Computed values

the gas-phase electron-impact dissociative ionization OsH + e⁻ → Os⁺ + H + 2e⁻ was studied in CCSD(T)//ωB97X-D3(BJ) (remark: not checked against measurements), where its reaction threshold energy from thermochemistry at 0 K equals 10.83 eV. A Ga atom (neighbours O at 1.82, 1.83 and 1.93 Å; nearest metal Ga at 2.89 Å; 1.74 Å from the defect) with the most spin in its sphere at an O vacancy (charge +1; the missing O was bonded to 3 Ga; nearest metals Ga at 1.7 Å, Ga at 1.9 Å, Ga at 2.6 Å, Zn at 3.4 Å and Ga at 3.4 Å) in non-crystalline In–Ga–Zn oxide with [In]:[Ga]:[Zn] = 1:4:1 was studied in LAK on r²SCAN geometries (remark: a learned potential made the glass; this form is never the stable one in HSE06), where its N$_s$↑ − N$_s$↓ in the atom's PAW sphere equals 0.072 electrons, its l = 1 projected spin population in the atom's PAW augmentation sphere equals 0.094 electrons and its n$_d$↑ − n$_d$↓ in the atom's PAW sphere equals 0.010 electrons. CH$_3$NC(CH$_2$)NCH$_3$ adsorbed on the Si-terminated CoSi$_2$(111) surface precovered with 16.1 Si atoms/nm² (1.12 nm² of surface per periodic cell) was studied in rev-vdW-DF2, where its nearest-neighbour C_ads–Si_surf distance equals 2.03 Å, its nearest-neighbour N_ads–Si_surf distance equals 1.81 Å, its C-C bond length of the adsorbed species equals 1.46 Å and its d$_{max}$(C-N) within the adsorbate equals 1.48 Å. A C atom (bonded to H and 2 C; one of 2 alike) of intact adsorbed RuCp2 on bare Mo(110) surface (adsorption density 0.89 nm⁻²) was studied in r²SCAN on r²SCAN+rVV10 geometries (remark: partly dissociated, with a bond stretched by over 18%), where its ground-state Bader charge of C equals -0.04 e, its q$_{Bader}$(C) with the core hole (hole charge included) equals -1.24 e and its gain in QTAIM electron population of the adsorbate due to the core hole (exaggerates the charge transfer) equals 0.85. A vacancy on the O sublattice complexed with Al incorporated on the Zr sublattice ($\mathrm{V_{O}}$–$\mathrm{Al_{Zr}}$) in hafnium zirconate in No. 7 (atomically ordered alloy, global-minimum geometry for each charge state q) was studied in DD-r²SCAN (remark: its two charges lie on unlike sites or axes; not checked against measurements), where its transition level ε(+/0) measured from the VBM equals 4.35 eV, its d(E$_T$ − E$_V$)/dp, +1/0 level equals -42 meV/GPa and its d[E$_C$ − ε(+1/0)]/dP equals 55 meV/GPa. Within r²SCAN+rVV10, the reaction Zr* + F* + Zn(C2H5)2(g) → Zr(C2H5)* + ZnF(C2H5)(g) at a top Zr atom (originally bonded to already come out onto the surface, 6.4 Å from its site, and has 6 F) on F-covered monoclinic ZrO$_2$($\bar{1}$11), 18.0 F atoms/nm² (after surface restructuring, in a cell of 1.33 nm²) (remark: not checked against measurements; includes a rearrangement of the surface; the surface has many rebuilt forms, and lower ones may exist; the surface is metastable, as it has a lower form) is found to have a ΔE of ligand uptake of 0.94 eV. Within ωB97M(2)//PBE0-D3(BJ), the gas-phase reaction Al(CH3CH(CH2)CH3)2(iPr-amd) → Al(CH3CH(CH2)CH3)2 + iPr-amd (iPr-amd: N,N'-diisopropylacetamidinate) (remark: not checked against measurements) is found to have a ΔH$_{rxn}$ at 298 K of 520.1 kJ/mol. An O atom (bonded to 2 In and 2 Ga; 3.13 Å from the defect) at an O vacancy (charge +2; the missing O was bonded to 2 In, 1 Ga and 1 Zn; nearest metals In at 2.1 Å, Zn at 2.4 Å, Ga at 2.4 Å, In at 2.7 Å and In at 3.5 Å) in non-crystalline In–Ga–Zn oxide with [In]:[Ga]:[Zn] = 2:1:1 was studied in HSE06 on r²SCAN geometries (remark: such values missed their lab check; a learned potential made the glass; the structure isn't a minimum in HSE06), where its ¹⁷O NMR quadrupolar coupling parameter C_Q equals 3.48 MHz. Within r2SCAN meta-GGA, antipolar orthorhombic (Pbca) HfO2 with Zr on 25% of the cation sites, with the dopants filling adjacent cation planes in turn, normal to the polar phase's a axis (unstrained Hf$_{24}$Zr$_8$O$_{64}$ supercell) is found to have a minimum pseudocubic lattice parameter of 5.015 Å, a middle pseudocubic lattice parameter of 5.071 Å and a length of the longest pseudocubic cell edge of 5.240 Å. Within r²SCAN+rVV10, the reaction Hf(acac)2* + Hacac(g) → Hf(acac)3* + H* (on O) at a top Hf atom (originally bonded to 5 O) on clean a-HfO$_2$ (simulation cell with a 1.19 nm² cross-section parallel to the surface) (remark: not checked against measurements; a state may be metastable; crowded by its periodic images; one patch of a glass that a learned potential made) is found to have a ΔE of ligand uptake of -1.24 eV. Within PBEsol on HSE06 geometries, a Si dangling bond (backed by two C and one N) (charge -1; 0.4 Å into the 4H-SiC from the interface; nearest its centre are Si at 0.0 Å, N at 1.9 Å and C at 2.0 Å) in a stack of nitrided SiO$_2$/4H-SiC(11$\bar{2}$0) (remark: atoms' shifts narrowly missed their lab check; one small model of the interface) is found to have an initial-state Si 2p XPS shift produced by the defect at a single atomic site 0.0 Å from its center of -1.64 eV, an initial-state N 1s XPS shift produced by the defect at a single atomic site 1.9 Å from its center of -0.98 eV, a mean initial-state C 1s core-level shift (CLS) in binding energy due to the defect for 2 atoms at 2.0 Å from its centre of -0.83 eV, an initial-state Si 2p XPS shift produced by the defect at a single atomic site 2.9 Å from its center of -0.65 eV, an initial-state Si 2p XPS shift produced by the defect at a single atomic site 3.1 Å from its center of -0.58 eV and a defect-induced Si 2p core-level binding energy shift (initial-state approximation, single atom at 3.2 Å from the defect centre, 3rd highest in value of 3 groups there) of -0.66 eV. The reaction SiH2(g) → SiH2* (addition to dangling bonds; the Si atom bridges the two sites) at two neighbouring atoms of a step's edge (bare Si and bare Si) on otherwise H-covered Si(001)-2×1 with unrebonded SB steps (4.73 nm² cell) was studied in HSE06-D3(BJ)//r²SCAN+rVV10 (remark: not checked against measurements; a structure isn't fully relaxed; its electronic state is in doubt; one of the step's bonds has already formed), where its adsorption energy before reaction, E(adsorbed) − E(separated) equals -2.82 eV.